Er$_{2}$Co$_{3}$Ge$_{5}$ (space group No. 15) by DFT (r2SCAN) -> avg. Bader vol. (Er) 15.1 Å^3, avg. Bader vol. (Co) 13.6 Å^3, avg. Bader vol. (Ge) 17.3 Å^3
C7H4IN (space group P21/c) by r²SCAN+rVV10 shifted to the HSE06 gap -> long-wavelength refractive index 1.89, optical dielectric constant 3.56, n(589 nm) 1.95, static electronic birefringence 0.261, birefringence value (Δn) at λ = 589 nm 0.296, Abbe coefficient 18